NdCoO3 (#221) / DFT-PBEsol / density 8.147 g/cm³ / mean distance to the nearest neighbour 2.010 Å / lattice constant a 3.713 Å / mean distance from the Co site to its 6 nearest neighbours 1.857 Å [expt.: a = 3.777 Å (perovskite); NdCoO3 (perovskite, Pnma): density = 7.738 g/cm³ (from unit-cell volume)]
Al4PN2Sb (Pmm2) / DFT-PBEsol / density 3.715 g/cm³ / mean distance to the nearest neighbour 2.137 Å / lattice constant a 3.616 Å / lattice constant b 3.641 Å / lattice constant c 9.802 Å / mean distance from the N site to its 4 nearest neighbours 1.992 Å
ZrWSe5 (I4mm) / DFT-PBE / density 3.860 g/cm³ / mean distance to the nearest neighbour 2.421 Å / lattice constant a 6.869 Å / lattice constant c 12.22 Å / mean distance from the Zr site to its 5 nearest neighbours 2.567 Å
wurtzite MgO (P63mc) / DFT-PBE / density 2.744 g/cm³ / mean distance to the nearest neighbour 1.993 Å / lattice constant a 3.317 Å / lattice constant c 5.120 Å / shortest distance from Mg to another atom 1.993 Å [expt.: MgO (periclase, Fm-3m): density = 3.6 g/cm³ (298 K)]
LaPdSn (F-43m) / DFT-r2SCAN / density 7.482 g/cm³ / mean distance to the nearest neighbour 2.971 Å / lattice constant a 6.862 Å / mean distance from the La site to its 4 nearest neighbours 2.971 Å
Zr2VIr3Si3 (#38) / DFT-PBE / density 10.65 g/cm³ / mean distance to the nearest neighbour 2.523 Å / lattice constant a 3.927 Å / lattice constant b 10.89 Å / lattice constant c 6.519 Å / mean distance from the Ir site to its 12 nearest neighbours 2.794 Å
NaLiBi2Hf4O12 (#6) / DFT-r2SCAN / density 8.765 g/cm³ / mean distance to the nearest neighbour 2.107 Å / lattice constant a 5.572 Å / lattice constant b 7.982 Å / lattice constant c 5.767 Å / β of the conventional cell 90.03 °
In5BN6 (#25) / DFT-PBE / density 6.535 g/cm³ / mean distance to the nearest neighbour 1.976 Å / lattice constant a 3.438 Å / lattice constant b 10.31 Å / lattice constant c 4.796 Å / mean distance from the B site to its 4 nearest neighbours 1.758 Å
AuInO2 (P3m1) / PBE+D3(BJ) / density 8.662 g/cm³ / mean distance to the nearest neighbour 2.134 Å / lattice constant a 3.470 Å / lattice constant c 6.319 Å / mean distance from the In site to its 4 nearest neighbours 2.115 Å
Zn2N (R-3m) / PBE+D3(BJ) / density 6.668 g/cm³ / mean distance to the nearest neighbour 2.115 Å / lattice constant a 3.158 Å / lattice constant c 12.52 Å / mean distance from the Zn site to its 3 nearest neighbours 2.115 Å
Sr2InNbS6 (#25) / DFT-PBEsol / density 3.811 g/cm³ / mean distance to the nearest neighbour 2.505 Å / lattice constant a 4.575 Å / lattice constant b 8.393 Å / lattice constant c 6.530 Å / mean distance from the Nb site to its 5 nearest neighbours 2.341 Å
SnC3 (#44) / DFT-PBEsol / density 6.143 g/cm³ / mean distance to the nearest neighbour 1.682 Å / lattice constant a 2.750 Å / lattice constant b 10.77 Å / lattice constant c 5.650 Å / mean distance from the Sn site to its 4 nearest neighbours 2.322 Å
GaAlO3 (#161) / DFT-PBEsol / density 5.280 g/cm³ / mean distance to the nearest neighbour 1.885 Å / lattice constant a 4.888 Å / lattice constant c 13.20 Å / mean distance from the Ga site to its 6 nearest neighbours 2.003 Å
ZrMoN2 (#164) / DFT (LDA) / density 8.466 g/cm³ / mean distance to the nearest neighbour 2.186 Å / lattice constant a 2.910 Å / lattice constant c 5.757 Å
hexagonal close-packed Al / DFT-PBEsol / density 2.750 g/cm³ / mean distance to the nearest neighbour 2.822 Å / lattice constant a 2.822 Å / lattice constant c 4.724 Å / shortest distance from Al to another atom 2.822 Å [expt.: Al (Fm-3m): density = 2.7 g/cm³ (cast)]
In4TeSe2S (P3m1), P3m1 order with 12% unlike pairs / PBE+D3(BJ) / density 5.357 g/cm³ / mean distance to the nearest neighbour 2.680 Å / lattice constant a 4.070 Å / lattice constant c 33.56 Å
Pb2TiHfO6 (#99) / DFT-PBEsol / density 9.279 g/cm³ / mean distance to the nearest neighbour 2.070 Å / lattice constant a 3.998 Å / lattice constant c 8.250 Å / mean distance from the Hf site to its 6 nearest neighbours 2.074 Å
MgRuO3 (#62) / DFT-PBE / density 5.636 g/cm³ / mean distance to the nearest neighbour 1.992 Å / lattice constant a 5.274 Å / lattice constant b 7.553 Å / lattice constant c 5.130 Å / shortest distance from Ru to another atom 1.982 Å
Sr3PbTi2O9 (#164) / DFT (LDA) / density 6.316 g/cm³ / mean distance to the nearest neighbour 2.094 Å / lattice constant a 5.585 Å / lattice constant c 6.909 Å / mean distance from the Pb site to its 6 nearest neighbours 2.089 Å
Nb / DFT-PBEsol / density 8.842 g/cm³ / mean distance to the nearest neighbour 2.830 Å / lattice constant a 3.268 Å / mean distance from the Nb site to its 8 nearest neighbours 2.830 Å [expt.: density = 8.6 g/cm³ (fibre), a = 3.301 Å (bcc, 298 K)]
scheelite LaNbO4 / DFT-PBE / density 5.686 g/cm³ / mean distance to the nearest neighbour 1.982 Å / lattice constant a 5.429 Å / lattice constant c 11.72 Å / mean distance from the La site to its 8 nearest neighbours 2.522 Å [expt.: LaNbO4 (monoclinic, C2/c): density = 5.906 g/cm³ (powder, X-ray density, XRD unit cell)]
WTaS3Se (#8) / PBE+D3(BJ) / density 8.091 g/cm³ / mean distance to the nearest neighbour 2.443 Å / lattice constant a 24.04 Å / lattice constant b 3.265 Å / lattice constant c 5.665 Å / β of the conventional cell 94.59 °
ScVAs2Cl2 (Pm) / PBE+D3(BJ) / density 4.120 g/cm³ / mean distance to the nearest neighbour 2.426 Å / lattice constant a 6.032 Å / lattice constant b 3.449 Å / lattice constant c 6.133 Å / β of the conventional cell 90.80 °
BeAl2P2S (#187) / DFT-r2SCAN / density 2.337 g/cm³ / mean distance to the nearest neighbour 2.239 Å / lattice constant a 3.720 Å / lattice constant c 9.307 Å / mean distance from the Al site to its 6 nearest neighbours 2.541 Å
PtNi3Sn2Si2 (#6) / DFT-PBE / density 8.926 g/cm³ / mean distance to the nearest neighbour 2.412 Å / lattice constant a 5.958 Å / lattice constant b 3.477 Å / lattice constant c 5.971 Å / β of the conventional cell 90.37 °
PtFeCoNi (Pmm2) / DFT-PBEsol / density 12.82 g/cm³ / mean distance to the nearest neighbour 2.499 Å / lattice constant a 2.610 Å / lattice constant b 3.509 Å / lattice constant c 5.213 Å / mean distance from the Pt site to its 12 nearest neighbours 2.592 Å
InN / DFT-PBE / density 6.691 g/cm³ / mean distance to the nearest neighbour 2.180 Å / lattice constant a 3.575 Å / lattice constant c 5.778 Å / mean distance from the In site to its 4 nearest neighbours 2.182 Å [expt.: density = 6.81 g/cm³ (298 K), a = 3.548 Å (hexagonal)]
Ga2Al4NAs5 (#156) / DFT-PBEsol / density 4.271 g/cm³ / mean distance to the nearest neighbour 2.307 Å / lattice constant a 3.874 Å / lattice constant c 19.02 Å / mean distance from the N site to its 4 nearest neighbours 2.170 Å
Pb2ZrSnO6 (Pmm2) / DFT-r2SCAN / density 8.401 g/cm³ / mean distance to the nearest neighbour 2.110 Å
WC (#186) / DFT-PBE / density 12.72 g/cm³ / mean distance to the nearest neighbour 2.006 Å / lattice constant a 3.154 Å / lattice constant c 11.87 Å / mean distance from the W site to its 4 nearest neighbours 2.046 Å [expt.: WC (P-6m2): density = 15.8 g/cm³ (ceramic, sintered)]
MnMoC2 (#194), at a pressure of 3 GPa / DFT-PBEsol / density 8.094 g/cm³ / mean distance to the nearest neighbour 2.061 Å / mean distance from the C site to its 6 nearest neighbours 2.091 Å
Sn3N4 (#220) / DFT-PBEsol / density 6.687 g/cm³ / mean distance to the nearest neighbour 2.058 Å / lattice constant a 7.425 Å / mean distance from the Sn site to its 4 nearest neighbours 2.058 Å [expt.: Sn3N4 (γ, spinel, Fd-3m): density = 7.42 g/cm³]